bismuth dioxide (BiO₂) in C2/c, (001) slab, 6.6 Å thick by r2SCAN → work function 5.3 eV
PdV₅ in C2/m, (110) slab, 11.4 Å thick by PBEsol → work function 3.8 eV
Ni₅Ir₄ in I4/mmm, (100) slab, 7.8 Å thick by LDA → work function 4.5 eV
HfZr5In6 in Immm, (001) surface, 6.6 Å film by r2SCAN → work function 3.9 eV